DFT results

At the DFT (PBEsol) level, Mg3Zn3S2Se4 [P3m1] shows a density of 3.895 g/cm³, a mean distance to the nearest neighbour of 2.434 Å, a lattice constant a of 4.024 Å, a lattice constant c of 19.73 Å and a mean distance from the Mg site to its 4 nearest neighbours of 2.485 Å.

At the DFT (r2SCAN) level, Cr3 N2 [R-3c] shows a bulk modulus of 327 GPa.

According to DFT (r2SCAN), As4 Ca3 Zn2 [C2/m] has a volume of 22.2 Å³ per atom.

According to MACE-MPA-0 (machine-learned potential), Al4 Co2 Ni1 [R-3m] has a lowest optical phonon at the zone centre (negative if imaginary) of 132.7 cm⁻¹.

At the DFT (r2SCAN) level, Bi4 Br2 Ca1 O6 [I4/mmm] (remark: doubtful: it includes the strain energy of another functional's geometry) shows an energy of formation of -1.58 eV per atom.

According to LC-ωPBE, HfZr2S5Te [P1] has a calculated smallest direct gap of 6.488 eV.

At the hybrid DFT (HSE06) level, Ca1 La1 Te4 Y2 [Imma] (ordered, space group Imma, 62% unlike pairs) (remark: doubtful: it includes the strain energy of another functional's geometry) shows an energy relative to the P2/m order of 19.81 meV/atom.

According to rev-vdW-DF2, Ti4SnC2Se [P-6m2] (at 5 GPa) has a density of states within about 0.2 eV of the Fermi level of 0.442 states/eV per atom.